Calculated properties

| Compound | Space group | System | experiment | Functional | Result |
|---|---|---|---|---|---|
| MgCdZn3S5 | R3m | - | - | r²SCAN+rVV10 | calculated minimum direct band gap 2.189 eV |
| CdGa2GeO6 | P-3m1 | - | - | HSE06+D3(BJ) | calculated minimum direct band gap 0.800 eV |
| phenacite-type trigermanium tetranitride | - | - | - | MN12-SX | calculated minimum direct band gap 3.241 eV |
| Hf2SnS6 | P-3m1 | - | - | M08-HX | calculated minimum direct band gap 5.079 eV |
| Mg2LaHgP3 | P6_3/mmc | - | - | CAM-B3LYP | calculated minimum direct band gap 2.936 eV |
| CaTiF6 | Fm-3m | - | - | r²SCAN-L | calculated minimum direct band gap 4.836 eV |
| CdZnSnSe4 | I-4 | biaxial ε∥ = -1%, (001) plane | - | hybrid DFT (HSE06) | calculated minimum direct band gap 1.801 eV |
| tungstenite (tungsten(IV) sulfide) | P6_3/mmc | biaxial ε∥ = -2%, (0001) plane | unstrained WS2 (P63/mmc): smallest direct gap 1.98 eV (300 K, A exciton transition energy, exciton binding not added) | DFT (LDA) | calculated minimum direct band gap 2.034 eV |
| CsPbSb | P6_3mc | - | - | r²SCANh | calculated minimum direct band gap 0.946 eV |
| RbMgCsF4 | I4mm | - | - | HSE12 | calculated minimum direct band gap 9.039 eV |
| zinc-blende cadmium monosulfide | F-43m | ε = +2% along [110], all other strain components zero | unstrained CdS (sphalerite, F-43m): band gap 2.4 eV | SOGGA11-X | calculated minimum direct band gap 3.772 eV |
| Si2SnGe | Cc | under uniaxial strain of +1% in the [001] direction | - | hybrid DFT (HSE06) | calculated minimum direct band gap 1.073 eV; energy difference ΔE with respect to the unstrained lattice 0.977 meV per atom; uniaxial stress (+ tensile, − compressive) 1.307 GPa |
| Ga5As4Sb | R3m | 3 GPa | - | PBE0 | calculated minimum direct band gap 1.323 eV |
| Mo3S2Se3Te | Cm | - | - | GW (G0W0@r²SCAN) | calculated minimum direct band gap 1.618 eV |
| LiNa2BiCl6 | R3 | - | - | CAM-B3LYP | calculated minimum direct band gap 7.880 eV |
| HgCl3 | C2 | - | - | DD-r²SCANH | calculated minimum direct band gap 5.032 eV |